Calculated properties

At the DFT-PBEsol level, NbZr2SiC4 [P3m1] shows a formation energy of 0.0 eV/atom.